Calculated properties

disordered RuO<sub>2</sub> on Ru(0001) with an OH density of 3.8 nm⁻² (ruthenium native-oxide model), reaction C4H12NOSi* + H* → C4H13NOSi at a full inhibitor layer of bis(dimethylamino)dimethylsilane (bound by SiMe2(NMe2)2 + H* → SiC4H12N* + C2H7N; 1.9 per nm²), supercell area of 1.57 nm²
functional: transition-state theory on r2SCAN+rVV10
remark: this method missed its lab check on layers' densities and losses; one patch of a glass that a learned potential made; the loss may only thin the layer
lg(r<sub>net</sub> / s⁻¹) per site, competing pathways excluded, T = 150 °C: -5.4
lg(r<sub>net</sub> / s⁻¹) per site, competing pathways excluded, T = 250 °C: -0.6
lg(r<sub>net</sub> / s⁻¹) per site, competing pathways excluded, T = 350 °C: 2.7
lg(r<sub>net</sub> / s⁻¹) per site, competing pathways excluded, T = 450 °C: 5.0

bare Cu(111), reaction C2F3O2* + H2 → CF3COOH + H* at a full inhibitor layer of CF3COOH (bound by CF3COOH → C2O2F3* + ½ H2; 6.1 per nm²), 1.48 nm² cell
functional: r2SCAN+rVV10
remark: this method missed its lab check on layers' densities and losses
reaction barrier from the adsorbed state: 0.72 eV
TS energy relative to separated reactants: 0.69 eV
ΔE, separated reactants → adsorbed products: -0.11 eV
ΔE<sub>rxn</sub> (separated reactants → separated products): 0.80 eV
energy of desorption of the volatile product: 0.91 eV

amorphous HfO<sub>2</sub> film surface with an areal OH density of 6.7/nm², tetrakis(dimethylamido)hafnium adsorbed on a full inhibitor layer of benzoic acid (bound by PhCOOH + OH* → C7H5O2* + H2O; 5.0 per nm²), supercell area of 1.19 nm²
functional: transition-state theory on r2SCAN+rVV10
remark: not checked against measurements; one patch of a glass that a learned potential made; with estimated vibrations
150 °C rate constant for desorption as the intact molecule, as log10(k/s⁻¹): 11.6

bare Ru(0001), reaction Hf(NMe2)4 → Hf(NMe2)3* + NMe2* (Hf(NMe2)4 = tetrakis(dimethylamido)hafnium) at a full inhibitor layer of phenol (bound by phenol → C6H5O* + ½ H2; 2.5 per nm²), 1.57 nm² cell
functional: rev-vdW-DF2//r2SCAN+rVV10
remark: not checked against measurements; the inhibitors move aside, over an unknown barrier
ΔE, separated reactants → adsorbed products: -0.60 eV